First-principles data

According to optB88-vdW, cubic intermetallic Ag3Al in Pm-3m has a calculated band gap of 0.0 eV. At the HSE06 hybrid DFT level, orthorhombic intermetallic SrLaPd6Au4 in Immm (remark: doubtful: the average over energy may be far from the value at the Fermi level itself, and can even change the other way) shows a density of states within about 0.4 eV of the Fermi energy of 0.277 states/eV per atom.